Simulation summary

| Formula | Case | Functional | Remark | Segregation energy at the most favorable segregation site, referenced to the lowest-energy bulk Ru site (negative means segregation is favorable) [eV] |
|---|---|---|---|---|
| C at a (10-13)[1-210] STGB in hcp Ru | number of solute atoms per unit GB area = 1.5 nm⁻² | PBEsol | the same calculation in r2SCAN missed its lab check | -1.43 |